Computed values

Crystal, Symmetry, System, Method, Result
(111) SrF2 surface, -, "top Sr atom (originally bonded to 7 F) carrying 2 OiPr (the surface has 2 F fewer), 1.29 nm² slab cell", r2SCAN+rVV10, Bader charge of the Sr atom 1.70 e; total Bader charge of the ligands -1.64 e; outward displacement of the Sr atom 0.04 Å; length of the Sr atom's shortest bond to the surface 2.49 Å; number of the Sr atom's remaining bonds to the surface 5
ZrSiO4, I41/amd, Sr on Si's site, r2SCAN meta-GGA, Bader charge of the Sr atom (defect charge 0) 1.57 e; Bader charge of the Sr atom (defect charge -2) 1.54 e